| formula | case | functional | remark | result |
|---|---|---|---|---|
| hydroxylated monoclinic HfO2(-111) surface with terminal and bridging OH densities of 2.3 and 2.3 nm⁻², respectively | reaction O-H* + Mn(EtCp)2 → O-Mn(EtCp)* + EtCpH (first ligand exchange), surface supercell of 1.31 nm² | RPBE//r2SCAN+rVV10 | r2SCAN+rVV10 missed its lab check on barriers; a lower path may exist | effective energy barrier including the desorption step (largest climb from any state to any later state) 1.61 eV |
| freestanding 2H-phase WS2 monolayer with one W atom replaced by Ti under 2% in-plane biaxial tension | - | HSE | such sites, shapes and spins missed their lab check | total spin magnetization for charge state +1 1 Bohr magnetons; d(Ti–S) to the nearest neighbour at q = +1 2.43 Å; q_Bader(Ti), charge state +1 1.75 e; d(Ti–S) to the nearest neighbour at q = 0 2.43 Å; q_Bader(Ti), charge state 0 1.73 e; total spin magnetization for charge state -1 1 Bohr magnetons |
| orthorhombic Sb2Se3 | fluorine substituting for selenium, substitutional on Wyckoff letter c (multiplicity 4), antimony coordination number 3, mean neighbour distance 2.87 Å | DD-RSH-CAM | a further charge may be stable; this method missed its lab check | maximum stable charge state, q_max 1 e; lowest stable charge state -1 e |
| gas-phase ligand exchange TaCp(CO)4 + Al(CH3)3 → Ta(CH3)(CO)4 + Al(CH3)2Cp | - | r2SCAN-D4//ωB97X-D3(BJ) | not checked against measurements | enthalpy change from reactants to products at 298 K 212.6 kJ/mol |